{"formula": "LiB6C", "sg": "Amm2, no. 38", "case": "(120) facet, terminated by LiB over 2 B, from the bulk band edges", "xc": "DFT-HSE06", "IP [eV]": 5.6}
{"formula": "CoSnF6", "sg": "R-3, no. 148", "case": "(10-14) facet, terminated by half a layer of F over half a layer of F and CoSnF2, from the bulk band edges", "xc": "r²SCAN+U", "IP [eV]": 9.0}
{"formula": "BaSrCu2S2F2", "sg": "P4mm", "case": "(100) surface, ending in SrCuSF over BaCuSF, from the bulk band edges", "xc": "DFT-HSE06", "IP [eV]": 4.3}
{"formula": "NaPTeO5", "sg": "P-1, no. 2", "case": "(10-1) facet, terminated by Na over O, from the bulk band edges", "xc": "DFT-HSE06", "IP [eV]": 5.5}
{"formula": "Cu2FeSiSe4", "sg": "I-42m, no. 121", "case": "(101) facet, terminated by half a layer of Fe over Se, from the bulk band edges", "xc": "DFT-r2SCAN", "IP [eV]": 5.5}
{"formula": "Ba2Ag2NiO2Se2", "sg": "I4/mmm, no. 139", "case": "(001) facet, terminated by half a layer of Ag over Se, from the bulk band edges", "xc": "DFT-r2SCAN", "IP [eV]": 5.2}
{"formula": "C2H5KN3O3PS2", "sg": "P-1, no. 2", "case": "(001) facet, terminated by H over HS, from the bulk band edges", "xc": "r²SCAN+rVV10", "IP [eV]": 5.8}
{"formula": "Ba3Zr2S7", "sg": "I4/mmm, no. 139", "case": "(100) facet, terminated by Ba3Zr2S7 over Ba3Zr2S7, from the bulk band edges", "xc": "r²SCAN+rVV10", "IP [eV]": 5.0}
{"formula": "Cs3HgCl5", "sg": "Pnma, no. 62", "case": "(010) facet, terminated by Cs over Cl, from the bulk band edges", "xc": "r²SCAN+rVV10", "IP [eV]": 5.2}
{"formula": "La3ONSe2", "sg": "C2/m, no. 12", "case": "(20-1) facet, terminated by O over La, from the bulk band edges", "xc": "DFT-HSE06", "IP [eV]": 4.9}
{"formula": "C2H12F6N2O6P2U2", "sg": "P-1, no. 2", "case": "(011) facet, terminated by HF over H and O, from the bulk band edges", "xc": "r²SCAN+rVV10", "IP [eV]": 4.6}
{"formula": "Bi3GaS6", "sg": "Cmc21, no. 36", "case": "(010) facet, terminated by 2 S over S, from the bulk band edges", "xc": "DFT-HSE06", "IP [eV]": 6.8}